Simulation summary

Y2ScAlN4 [R3m], R3m order with 30% unlike pairs by PBEsol → density 5.284 g/cm³, mean distance to the nearest neighbour 2.263 Å, lattice constant a 3.251 Å, lattice constant c 63.00 Å
B1 cadmium monoxide by optB88-vdW (remark: doubtful) → density of states within about 0.2 eV of the Fermi level 0.043 states/eV per atom